Calculated properties

We ran LDA on PBEsol geometries on amorphous-phase Ru36Al24N40 (melt-quench model) (remark: some light atoms bonded to each other; its elements have begun to separate, so it may depend on the cell's size; a learned potential made the glass) and found that its N(E_F) is 0.47 states/(eV atom).

We ran HSE06 on r2SCAN geometries on an O atom (bonded to 2 In and 1 Zn; 1.89 Å from the defect) at interstitial H (charge -1; as a hydroxyl; nearest metals In at 2.5 Å, In at 2.5 Å, Zn at 2.5 Å, In at 2.8 Å and In at 3.0 Å) in amorphous In-Ga-Zn oxide (In:Ga:Zn = 4:1:1) (remark: such values missed their lab check; a learned potential made the glass; metals trap two of the electrons, and in HSE06 such forms are almost never as stable as charge +1; includes a lasting rearrangement of the glass) and found that its ¹⁷O quadrupolar coupling constant C_Q is 3.72 MHz.

When the gas-phase dissociative ionization e⁻ + SbCl3(NMe3) → SbCl2(NMe3)⁺ + Cl + 2 e⁻ is calculated with PBE0-D3(BJ)//ωB97X-D3(BJ) (remark: not checked against measurements), the thermochemical threshold E_th(0 K) is 9.49 eV.

When the band of the antisymmetric Si-H stretch of SiH3 bonded to Ge (2 modes per cell) at the reacting site after the step SiH4(g) → SiH3* + H* (at two bonded surface atoms (bare Ge and bare Ge)) on otherwise hydrogen-terminated Ge(110) surface (cell area 1.4 nm²) is calculated with r2SCAN+rVV10 (remark: not checked against measurements; the product may have lower forms), the surface-normal component of the infrared intensity per cell is 0.0 km/mol.

We ran PBE0-D3(BJ)/SMD//B3LYP-D4 with no outer waters on the aqueous equilibrium [Zn(C6H5N3)(H2O)5]²⁺ + C6H5N3 ⇌ [Zn(C6H5N3)2(H2O)4]²⁺ + H2O (ligand, in any protonation state: benzotriazole) (remark: the same calculation in ωB97M-V/SMD missed its lab check; the method's mean absolute error on like measurements is 10.0 log units) and found that its log10 of the association constant at 25 °C is 1.2.

When the aqueous cleavage of the Si-N bond of Si(NH2)3-N(SiH3)2 (a cluster model of silicon nitride) by H2O2 with its O-O bond intact (plus 3 explicit H2O, etchant conc. 1 M, proceeding associatively on a path other than the lowest found) is calculated with ωB97M-V/SMD//B3LYP-D4 (remark: this method missed its lab check; ωB97M-V's Si-N barriers are far below those from measured etch rates), the activation free energy at 25 °C (largest rise from the reactants or any earlier minimum) is 81.0 kJ/mol.

When an O vacancy near the interface of amorphous SiO2 on β-Ga2O3(-201) (5.1 Å into the amorphous SiO2 from interface 1, total charge 0, reaction: Si-Si + H2 → Si-H + H-Si) is calculated with r2SCAN + harmonic transition-state theory (remark: one path at one site in one model; only H's modes are counted; no tunnelling; not checked against measurements), the k_r,H/k_r,D at 125 °C is 2.7 and the k_r,H/k_r,D at 400 °C is 2.0.

We ran PBEsol on HSE06 geometries on the Ge-Ge pair (Ge(Si)–Ge(Si)) in beta-Si3N4 (charge -1, spin 1/2, about C1 symmetry, nucleus: Si with 4 N at 1.70 to 1.75 Å, 3.15 Å from the atom with the most spin) (remark: this charge is never the stable one) and found that its Voronoi atomic spin population ρ is 0.008 electrons.

We ran r2SCAN+rVV10 on rescaled r2SCAN geometries on the bound F–vacancy pair, with the vacancy on the Ti site, in TiTaN2 in I41/amd (remark: not checked against measurements; the real crystal is probably full of vacancies, unlike this ideal one) and found that its log10 of the vacancy concentration per host atom required to trap 50% of the F at 100 °C is -23.1, its log10 of the vacancy concentration per host atom required to trap 50% of the F at 400 °C is -13.0 and its log10 of the vacancy concentration per host atom required to trap 50% of the F at 800 °C is -8.4.

We ran transition-state theory with Eckart tunneling on PBE0-D3(BJ)//ωB97X-D3(BJ) on the gas-phase protolysis HfH(CH3O)3 + H2 → HfH2(CH3O)2 + CH3OH (remark: the same calculation in ωB97M-V missed its lab check on rates) and found that its log10 of the bimolecular rate constant in cm³/(molecule·s) at 100 °C (high-pressure limit) is -30.5, its log10 of the bimolecular rate constant in cm³/(molecule·s) at 200 °C (high-pressure limit) is -25.8, its log10 of the bimolecular rate constant in cm³/(molecule·s) at 300 °C (high-pressure limit) is -23.2 and its log10 of the bimolecular rate constant in cm³/(molecule·s) at 400 °C (high-pressure limit) is -21.4.

We ran HSE06 ΔSCF on r2SCAN+rVV10 geometries on a Cl atom (no bond to the surface; accepting 3 H bonds from O) of reacted SiCl4 (split into Cl3Si (on O) and Cl (with no bond to the surface)) on amorphous Ta2O5 with 4.7 OH groups/nm² (adsorbate coverage of 0.79 per nm²) (remark: its lab check passed, but had no case like this; one small patch, and a learned potential made the glass; the surface is metastable, as it has a lower form; other products may be lower) and found that its Cl 2p3/2 core-level binding energy (CLBE, from the surface's pre-adsorption vacuum level, aligned to one measured peak) is 201.50 eV.

When polar orthorhombic (Pca21) Hf0.5Zr0.5O2 with Y on 12.5% of the cation sites and Mo on 6.25% of the cation sites (stress-free, one quasi-random Hf13Zr13Y4Mo2O64 cell, single domain, axis 1 the long one and 3 along the polarization as counted from fluorite) is calculated with r2SCAN+rVV10 (remark: not checked against measurements), the stress-form piezoelectric constant (e33) is -1.82 C/m2, the stress-form piezoelectric constant (e31) is -2.13 C/m2, the stress-form piezoelectric constant (e32) is -1.79 C/m2, the stress-form piezoelectric constant (e15) is -0.30 C/m2 and the stress-form piezoelectric constant (e24) is 0.68 C/m2.

We ran r2SCAN on an O atom (bonded to 1 In and 2 Ga at 1.82 to 2.11 Å) in amorphous 3:2:1 indium-gallium-zinc oxide (pristine, quenched model 4) (remark: such values missed their lab check; a learned potential made the glass) and found that its ¹⁷O quadrupolar coupling constant C_Q is 3.63 MHz and its asymmetry parameter of the nuclear quadrupole interaction is 0.85.

We ran rev-vdW-DF2 on r2SCAN+rVV10 geometries on the reaction Si-O + NH3 → Si-NH2 + H-O of one molecule with one Si-O bond in amorphous SiO2 of low density (at one 1.63 Å bond picked as typical, with the attacked Si bonded to 4 O, and the leaving O to 2 Si at an angle of 136° to the bond) (remark: the same calculation in r2SCAN+rVV10 missed its lab check on reaction energies; the glass is a bond-switching model) and found that its product-state energy with the free molecule plus empty glass as the zero of energy (negative = more stable) is 0.86 eV.

When a Ga atom (bonded to 5 O; 3.87 Å from the defect) at an O vacancy holding two H (charge +2; as one H on metal and a hydroxyl; the missing O was bonded to 3 Ga; nearest metals Ga at 1.9 Å, Ga at 1.9 Å, Ga at 3.1 Å, Ga at 3.8 Å and Ga at 3.9 Å) in amorphous In-Ga oxide (In:Ga = 1:5) is calculated with HSE06 on r2SCAN geometries (remark: such values missed their lab check; a learned potential made the glass), the NQCC C_Q for Ga-71 is -32.8 MHz.

We ran r2SCAN with HSE06 band edges on W on Be's site in wurtzite BeO in P63mc (remark: an unsure finite-size correction; such peaks were too low in GaN) and found that its emission peak energy for radiative electron capture in charge state +2 is 3.88 eV.

We ran r2SCAN molecular dynamics on the recoil ejection of Ge from the surface of Si0.5Ge0.5 (100) (2×1) dimer-reconstructed surface, one H per dimer atom, partly F-substituted (4.9 F/nm² in place of H) (kick along the outward normal to the Ge atom, which has 2 Ge-Si and 1 Ge-Ge bonds to the surface and lies 2.62 Å below the highest atom, 1.22 nm² cell at 0 K) (remark: not checked against measurements; a weaker kick sends it skimming sideways, and might free it in the end) and found that its recoil energy threshold is 7.36 eV and its ratio of the threshold recoil energy T_th to the fixed-atom removal energy E_rem is 1.29.

We ran RPBE//rev-vdW-DF2 on the reaction NiCp2(g) + 25/2 O2(g) → Ni(s) + 10 CO2(g) + 5 H2O(g) (remark: this method missed its lab check, putting depositions too far uphill) and found that its electronic energy of reaction is -52.78 eV, its free energy change of the reaction at 200 °C, 1 bar of each gas is -53.03 eV, its free energy change of the reaction at 300 °C, 1 bar of each gas is -53.17 eV and its free energy change of the reaction at 400 °C, 1 bar of each gas is -53.31 eV.

When Hf0.5Zr0.5O2 in the polar orthorhombic (Pca2₁) phase with anion-site C (3.12%) and compensating vacancies on 3.12% of the O sites (σ = 0, Hf16Zr16C2O60 SQS (one configuration), lowest path found for P reversal of 32 f.u., no constraint on the path) is calculated with HSE06 on r2SCAN+rVV10 geometries, the calculated E_gap (at the transition state) is 3.42 eV.

We ran r2SCAN on an ordered alloy with antimony at a site fraction x = 1/16 on the ruthenium sublattice of Ru in P63/mmc (electrically neutral P-6m2 cell of Ru15Sb, tensile test along [0001], fully relaxed apart from the imposed strain) (remark: run without spin, though a magnetic state lies lower at the highest stress) and found that its strain energy at 10.9% tensile strain is 190.5 meV atom⁻¹ and its strain energy at 12.5% tensile strain is 233.3 meV atom⁻¹.

We ran r2SCAN on HSE06 geometries on the Ge-Si pair (Ge(La)–Si(La)) in A-La2O3 (charge +1, spin 1/2, about C1 symmetry, nucleus: O with 1 Ge at 1.80 Å and 3 La at 2.51 to 2.72 Å, 1.8 Å from the atom with the most spin, mean of 2 alike) (remark: this charge is never the stable one) and found that its ¹⁷O nuclear quadrupole coupling e²Qq/h is -5.00 MHz and its Voronoi atomic spin population ρ is 0.097 electrons.

When polar orthorhombic (Pca21) Hf0.25Zr0.75O2 with Si on 6.25% of the cation sites (stress-free, one quasi-random Zr23Hf7Si2O64 cell, uniform polarization reversal through the tetragonal structure) is calculated with LDA (remark: not checked against measurements; a more distorted form of the stress-free polar phase is lower), the polarization reversal barrier is 23.5 meV per formula unit, the E_reversed − E_initial (dopants fixed in place) is 16.2 meV per formula unit and the c-axis spontaneous polarization, half the polarization change on switching is 44.8 μC/cm².

We ran r2SCAN with half a core hole on an O atom (neighbours Zn at 1.89 Å (which has 4 O), In at 2.07 Å (5 O), In at 2.14 Å (5 O), In at 2.34 Å (4 O); 2.79 Å from the defect) at an O vacancy (charge 0; the missing O was bonded to 3 In; nearest metals In at 1.5 Å, In at 1.9 Å, In at 2.7 Å, In at 2.8 Å and Zn at 2.9 Å) in amorphous In-Zn oxide (In:Zn = 5:1) (1 eV broadening, energy scale calibrated to ZnO's measured peak) (remark: such values missed their lab check; a learned potential made the glass) and found that its O K-edge absorption onset at a cross section of 0.25 Mb is 531.18 eV, its normalized first moment of the O K-edge XAS spectrum over 528–548 eV is 538.70 eV, its O K-edge XAS peak position (1st of 3 peaks) is 534.9 eV, its E_peak (O K-edge XAS, 2nd of 3 peaks) is 538.0 eV and its O K-edge absorption peak energy (3rd of 3 peaks) is 541.6 eV.

When polar orthorhombic (Pca21) Hf0.5Zr0.5O2 ((011) film at -1% biaxial strain, one quasi-random Hf16Zr16O64 cell, uniform polarization reversal through the tetragonal structure) is calculated with HSE06 on r2SCAN+rVV10 geometries, the calculated E_gap (at the transition state) is 6.03 eV.

We ran rev-vdW-DF2 on monolayer 1T-HfS2 (free-standing) containing CO_S and found that its most stable charge state for E_F at midgap is 0.00 e.

We ran HSE06 on r2SCAN geometries on an O atom (neighbours Zn at 1.89 Å (which has 4 O), Zn at 1.92 Å (4 O), In at 2.15 Å (5 O); 3.09 Å from the defect) at an O vacancy holding one H (charge -1; as H on metal; the missing O was bonded to 2 In and 2 Zn; nearest metals In at 2.2 Å, In at 2.3 Å, Zn at 2.4 Å, Ga at 2.9 Å and Zn at 3.0 Å) in amorphous In-Ga-Zn oxide (In:Ga:Zn = 2:1:3) (remark: such values missed their lab check; a learned potential made the glass; it may ionize in a larger cell; metals trap two of the electrons, and in HSE06 such forms are almost never as stable as charge +1) and found that its ¹⁷O quadrupolar coupling constant C_Q is 5.35 MHz and its asymmetry parameter of the nuclear quadrupole interaction is 0.39.

When ZnO (P63mc) with V on 2.78% of the Zn sites (1.2×10²¹ cm⁻³) (periodic array of neutral dopants, at the undoped r2SCAN lattice, no spin-orbit coupling) is calculated with TASK on r2SCAN geometries (remark: not checked against measurements), the first moment of the majority-spin V d-derived conduction-band level, measured from the VBM is 3.70 eV, the bottom of the V d level in the majority-spin channel of the conduction band, relative to the valence band maximum is 3.55 eV, the E_top(majority-spin V d, CB) − E_VBM is 3.94 eV, the filling of the majority-spin vanadium d level in the conduction band is 0.0 % and the localisation on the V atom of the majority-spin V d band in the conduction band is 72 %.

We ran r2SCAN on HSE06 geometries on a substitutional Tc impurity at the Zr site (Tc(Zr)) in m-ZrO2 (charge -3, spin 1, about C1 symmetry, nucleus: O with 2 Zr at 2.02 to 2.04 Å and 1 Tc at 2.03 Å, 2.03 Å from the atom with the most spin) (remark: this charge is never the stable one; the ground state is unsure; in a test radical the isotropic part was over 25% off the all-electron value) and found that its isotropic hyperfine interaction with the oxygen-17 nucleus is -2.97 MHz and its anisotropic part b of the ¹⁷O hyperfine interaction (A∥ = a_iso + 2b) is -3.88 MHz.

We ran r2SCAN+rVV10 on the reaction Ge-O + HCl → Ge-Cl + H-O of one molecule with one Ge-O bond in GeO2 in the amorphous state (in the reactant complex for cleavage of one typical Ge–O bond (length 1.75 Å, Ge–O–Ge angle 126°, Ge center bound to 4 O, departing O to 2 Ge)) (remark: a learned potential made the glass) and found that its distance of the departing oxygen atom from the attacked germanium atom is 1.75 Å, its Ge···Cl separation of the attacked centre and the guest molecule's Cl is 4.06 Å, its Cl(molecule)–H(transferred) distance is 1.30 Å and its distance between the leaving O and the transferred H is 3.05 Å.

We ran r2SCAN with a full core hole on an O atom (of a hydroxyl; neighbours In at 2.21 Å (which has 6 O), In at 2.22 Å (6 O), Ga at 2.23 Å (5 O); H at 0.965 Å; 0.96 Å from the defect) at interstitial H (charge +1; as a hydroxyl; nearest metals Ga at 2.6 Å, In at 2.7 Å, In at 2.7 Å, Ga at 3.0 Å and Zn at 3.4 Å) in InGaZnO4 in the amorphous state (remark: such values missed their lab check; a learned potential made the glass; includes a lasting rearrangement of the glass) and found that its O K-edge XANES onset shift (same atom, with defect minus without) is 1.88 eV and its O K-edge NEXAFS centroid shift referenced to the same atom without the defect is 0.86 eV.

We ran r2SCAN+rVV10//rev-vdW-DF2 on AlH3(N(CH3)3) adsorbed on Al/Sc-terminated Al3Sc(111) precovered with 3.4 N(CH3)2 per nm² (1.16 nm² cell) (remark: the same calculation in rev-vdW-DF2 missed its lab check on clean surfaces; the layer rearranges into a higher form than its reference, and a lower one may exist; an adsorbed state may be short-lived; it may split as it lands) and found that its change in adsorption energy relative to the clean surface (positive = weaker binding) is 1.03 eV.

When the reaction Cu(hfac)(vtms)* → Cu(hfac)* + vtms* on Al-terminated θ-CuAl2(001) precovered with 21.9 Cu per nm² (1.83 nm² cell, hfac: hexafluoroacetylacetonate, vtms: vinyltrimethylsilane, SiC5H12) is calculated with harmonic transition-state theory on rev-vdW-DF2 (remark: this method missed its lab check on clean surfaces' barriers; the surface itself rearranges; the layer rearranges into a lower form than its reference; it may split as it lands; counts from the reactant's rearranged layer; the layer is metastable; may be too fast, as any rise to the separated fragments isn't counted), the log₁₀ of the forward rate constant k_f (s⁻¹) at 200 °C is 10.5, the log₁₀ of the forward rate constant k_f (s⁻¹) at 300 °C is 10.9 and the log₁₀ of the forward rate constant k_f (s⁻¹) at 400 °C is 11.1.